With r2SCAN+D4, we obtain for SbTe5 [C222_1, orthorhombic] a bulk modulus of 14 GPa.
Calculations on ordered Rb0.5Li0.5NbO2 [P-3m1, trigonal] with r²SCAN yield a bulk modulus of 156 GPa.
With r²SCAN, we obtain for NbSnO4 [Cm, monoclinic] a bulk modulus of 157 GPa.
With r²SCAN, we obtain for V3Rh2B4 [Immm] a bulk modulus of 263 GPa.
With r²SCAN, we obtain for MgCaSiS4 [Pnma, orthorhombic] a bulk modulus of 51 GPa.
With r²SCAN, we obtain for Al4GaNa8HSi6BO26F [P1, triclinic] a bulk modulus of 58 GPa.
Calculations on Cd2Li3SbO6 [C2/m, monoclinic] with r²SCAN yield a bulk modulus of 90 GPa.
With r²SCAN, we obtain for Zr11O6 [P31m, trigonal] a bulk modulus of 161 GPa.
With r2SCAN+U, we obtain for Co7Li16Cs16BO32 [P1, triclinic] a bulk modulus of 42 GPa.
Calculations on La3Si [Cmcm] with r²SCAN yield a bulk modulus of 36 GPa.
Calculations on Bi3O4I [P2/c, monoclinic] with r2SCAN+rVV10 yield a bulk modulus of 39 GPa.
With r²SCAN, we obtain for Co6Cu3LiO12 [P-31m, trigonal] a bulk modulus of 106 GPa.
Calculations on epsilon-SnAg3 with r²SCAN yield a bulk modulus of 90 GPa.
With r²SCAN, we obtain for NiZr2Si4SbTe [Cmmm, orthorhombic] a bulk modulus of 104 GPa.
Calculations on W2TaC3 [P-62m, hexagonal] with r²SCAN yield a bulk modulus of 367 GPa.
Calculations on ordered RbKHg0.75Cd0.25Te [P4mm, tetragonal] with r2SCAN+rVV10 yield a bulk modulus of 18 GPa.
With r2SCAN+rVV10, we obtain for ordered Na0.5Li0.5AlTe2 [I-4, tetragonal] a bulk modulus of 29 GPa.
Calculations on Zn8CdCu15BiGe7S32 [P-4, tetragonal] with r²SCAN yield a bulk modulus of 79 GPa.
Calculations on MgGeO3 [Pnma] with r2SCAN+rVV10 yield a bulk modulus of 137 GPa. In experiments on it, the bulk modulus is 229 GPa (perovskite).
With r2SCAN+rVV10, we obtain for V3In2Cl8 [C2/m, monoclinic] a bulk modulus of 19 GPa.
With r²SCAN, we obtain for InAs3O6 [P2_1, monoclinic] a bulk modulus of 16 GPa.
Calculations on Zr2NaCS2 [P-3m1, trigonal] with r²SCAN yield a bulk modulus of 100 GPa.
Calculations on InLa4RbSb2Te2 [R-3m, rhombohedral] with r2SCAN+rVV10 yield a bulk modulus of 40 GPa.
With r2SCAN+D4, we obtain for Lu4GeC2 [R-3m, rhombohedral] a bulk modulus of 84 GPa.